DFT results

baddeleyite (zirconium(IV) oxide), Al_Zr-Hf_Zr, charge 0, spin 1/2, about C1 symmetry, nucleus: Zr with 7 O at 2.03 to 2.33 Å, 2.33 Å from the atom with the most spin | HSE (remark: a lower, rearranged state exists; the isotropic part lacks core polarization) | axial ⁹¹Zr hyperfine coupling b (A∥ = a + 2b): 0.63 MHz
ordered Hf0.5Zr0.5O2 in Pc, monoclinic, W_Hf-V_O, polar orthorhombic phase, Hf and Zr in alternate (001) planes, charge +3, spin 1/2, on the O site with 2 Hf and 2 Zr at a mean 2.19 Å, about C1 symmetry, nucleus: Zr with 7 O at 2.03 to 2.32 Å, 3.4 Å from the atom with the most spin | HSE (remark: hardly checked against measurements for such a metal; the isotropic part lacks core polarization) | axial ⁹¹Zr hyperfine coupling b (A∥ = a + 2b): -1.48 MHz